Calculated properties

GW (G₀W₀@HSE06) predicts that C5GeSi6 (C222) has a calculated width of the largest electronic gap close to EF of 1.064 eV and a calculated E_LUMO − E_HOMO of 1.064 eV.
DFT-LDA gives orthorhombic beryllium silicon nitride (Pna21) a calculated width of the largest electronic gap close to EF of 5.419 eV and a calculated E_LUMO − E_HOMO of 5.419 eV.
HISS predicts that AlH6NaRb2 (Fm-3m) has a calculated width of the largest electronic gap close to EF of 3.921 eV and a calculated E_LUMO − E_HOMO of 3.921 eV.
HSE predicts that the point defect Al_Sb^{0} in Al6As5Sb (Pmm2) (72-atom cell) (remark: doubtful: a hybrid seldom loses a moment, so this one has probably kept a false state from its start) has a calculated width of the largest electronic gap close to EF of 0.376 eV, a total spin moment ms of the cell of 0.000 μ_B and a maximum local spin moment of 0.000 μ_B.
r²SCAN gives the point defect Sn_Pb (site 3 of 4) in ordered PbSe0.25Te0.75 (Pm) (1 in 16) a calculated width of the largest electronic gap close to EF of 0.495 eV and a calculated E_LUMO − E_HOMO of 0.495 eV.
HSE gives AsHg3S3Se11Zn12 (Cm) a calculated width of the largest electronic gap close to EF of 1.154 eV and a calculated E_LUMO − E_HOMO of 0.000 eV.
TASK predicts that the point defect Va_Au^{0} (site 1 of 2) in AsAuS4 (P-1) (36-atom cell) has a calculated width of the largest electronic gap close to EF of 0.786 eV and a calculated E_LUMO − E_HOMO of 0.620 eV.
HSE predicts that ordered Sc0.5Al0.5N (P4mm) has a calculated width of the largest electronic gap close to EF of 1.327 eV and a calculated E_LUMO − E_HOMO of 1.327 eV.